Calculated properties

amorphous SiCN:H with a hydrogen content of 39 at.% (simulation cell Si36N22C28H54), reaction Si-H + H2 → Si-H + H2 of one molecule with one Si-H bond, one site selected for low final-state energy, d(Si–H) = 1.46 Å, attacked Si with 1 H and 3 N neighbors, leaving H with 1 Si | r2SCAN on r2SCAN+rVV10 geometries (remark: not checked against measurements; the glass is a bond-switching model) | energy of the unreacted molecule adjacent to the bond vs. the isolated molecule and guest-free glass: 0.07 eV